LDA run on monoclinic HfO2 (P21/c) with compensating vacancies on 3.12% of the O sites and 6.25 cat.% Sr successively filling adjacent cation planes perpendicular to the b axis of the polar phase, no external stress, supercell composition Hf30Sr2O62 (remark: not checked against measurements) finished: energy relative to the polar o-phase (Pca2_1) = -19.3 meV per formula unit
optB88-vdW//rev-vdW-DF2 run on CH3N(C)CH2CH2N(CH)CH3* dissociation into CH3N(C)CH2CH2NCH3* and CH* on the Al/Ni-terminated NiAl(110) surface (remark: the same calculation in rev-vdW-DF2 missed its lab check) finished: activation energy from the adsorbed reactant = 0.72 eV
HSE06-D3(BJ)//r2SCAN+rVV10 run on clean silicon (001) surface with a 2×1 reconstruction, reaction SiH2Cl2(g) → SiHCl2* + H* (dissociative adsorption; SiHCl2 goes to the C atom and H to the Si atom) at the two atoms of one dimer (bare Si and bare C), surface supercell of 2.36 nm² (remark: r2SCAN+rVV10 missed its lab check on barriers) finished: Ea (relative to the adsorbed state) = 0.20 eV, ΔE‡ measured from the infinitely separated reactants = -0.50 eV, reverse barrier = 2.35 eV, overall barrier height, largest energy difference between any state and a later, higher one = 0.20 eV
harmonic transition-state theory on rev-vdW-DF2 run on dissociation of adsorbed NH into adsorbed H and N on Si-terminated CoSi2(111) (remark: this method missed its lab check on barriers; the surface itself rearranges) finished: log10(k_rev/s⁻¹) at 300 °C, per site at unit coverages = 3.6
r²SCAN run on Ir on Pd's site in amorphous Pd78Cu6Si16, mean over sites (remark: this method missed its lab check; a learned potential made the glass; sites were chosen for an easy hop of the host's atom) finished: vacancy-hop activation energy relative to Pd self-diffusion (migration barrier difference minus binding energy) = 0.28 eV
r²SCAN run on wurtzite AlN with 8.33% Zn and 8.33% Si on the cation sublattice, (0001) film, equibiaxial strain -3%, one SQS realization (Al40Zn4Si4N48), single polarization domain (remark: the same calculation in r2SCAN+rVV10 missed its lab check) finished: substrate-clamped piezoelectric constant d33,f in the out-of-plane direction = 1.88 pm/V
r2SCAN with spin–orbit coupling + Boltzmann transport with a constant relaxation time run on tetragonal Hf-Zn compound Hf2Zn [I4/mmm, #139], crystal structure from r2SCAN (remark: the same calculation in r2SCAN missed its lab check on Hall coefficients for a constant mean free path) finished: normal Hall coefficient at 295 K (low field along a, negative for n-type conduction) = -3.54 ×10⁻¹⁰ m³/C, low-field ordinary Hall coefficient RH at 295 K for B ∥ c = -2.34 ×10⁻¹⁰ m³/C, 295 K ordinary Hall coeff. (low field, avg. over directions, − for electrons, + for holes) = -3.14 ×10⁻¹⁰ m³/C
GGA-PBEsol run on monoclinic (P21/c) ZrO2 with Sc on 6.25% of the cation sites and compensating vacancies on 1.56% of the O sites, clamped to the polar phase's (111) plane at -1% biaxial strain, in its own lowest orientation, one quasi-random Zr30Sc2O63 cell (remark: not checked against measurements; the monoclinic phase is strongly distorted) finished: film energy relative to the polar orthorhombic phase (Pca2_1) film = 16.8 meV per formula unit
GGA-PBEsol run on B31 NiSi, Ir_Ni center (remark: not checked against measurements) finished: P_min, lowest principal value of the elastic dipole tensor Pij (P > 0 for expansion) = 5.8 eV, intermediate eigenvalue of the elastic dipole tensor (positive for lattice expansion) = 6.3 eV, largest eigenvalue of the defect force-dipole tensor (positive when the defect expands the lattice) = 7.7 eV
r2SCAN+rVV10 run on bare Ru(0001) surface, Cl atom (in ClGe; bonded to Ge) of reacted GeCl4 (split into ClGe (on Ru) and 3 × Cl (on Ru)), adsorbate coverage of 0.99 per nm² (remark: other products may be lower) finished: Cl–Ge bond length = 2.15 Å, height z (z = 0 at the top heavy atom of the adsorbate-free surface) = 4.0 Å
r2SCAN with HSE06 band edges run on monoclinic B4C [Cm, #8], P_i center, dopant-favourable growth limit, μ_P − μ_P(elemental) = -1.33 eV (remark: a lower state may be missing; an unsure finite-size correction; not checked against measurements) finished: E_form at the VBM (q = +3) = 5.69 eV
RPBE//r2SCAN+rVV10 run on initially bare anatase TiO2(101), after replacing 5.2 O per nm² by 2 Cl each, 1.16 nm² cell finished: modification-induced vacuum level shift, measured against the potential deep inside the slab = 1.43 eV